DFT results

Q: What does r²SCAN+rVV10 give for a vacuum-separated HfO2 (101) slab containing 8 cation planes and constructed from the non-centrosymmetric orthorhombic structure (space group Pca2_1) (polar axis along c, each face with 3 extra O in peroxide form per 36 Å² surface cell) (remark: the same calculation in HSE06 missed its lab check; it may have no barrier to the lower form; only metastable; the k-mesh can miss a band edge)?
A: The IP (bulk VBM, P⁺ surface) is 6.55 eV and the bulk-referenced ionization potential of the negatively polarized surface is 9.42 eV.

Q: What does r²SCAN+rVV10 give for a freestanding (010)-oriented monoclinic ZrO2 (P21/c) thin film with a thickness of 6 cation layers (HF uptake: 2 per 27 Å² per face) (remark: the same calculation in HSE06 missed its lab check; sensitive to the arrangement of H; the k-mesh can miss a band edge)?
A: The mean bulk-based ionization potential (IP) of the top and bottom surfaces is 7.61 eV.

Task: estimate the one-shot HSE06 on r²SCAN+rVV10 orbitals and geometries result for a freestanding 6-cation-layer (001) slab cleaved from bulk C2/m β-Ga2O3 (indexed with a = 12.2 Å, b = 3.0 Å, c = 5.8 Å, (2×1) slab, each surface with 2 adsorbed NH3 per 37 Å²) (remark: this method missed its lab check; sensitive to the arrangement of H; the k-mesh can miss a band edge).
Answer: ionization energy (IE) from the bulk VBM to the higher of the two faces' vacuum levels 7.37 eV and IE from the bulk valence band edge (lower-E_vac face) 6.94 eV

Q: What does r²SCAN+rVV10 give for a free-standing (100) film of 4 cation layers cut from monoclinic (P21/c) Hf0.5Zr0.5O2 (Hf and Zr in alternate planes, bare) (remark: not checked against measurements; the k-mesh can miss a band edge)?
A: The ionization energy averaged over both surfaces is 7.54 eV, the average electron affinity (EA) of the top and bottom surfaces is 3.52 eV and the calculated energy gap (counting any surface states) is 4.02 eV.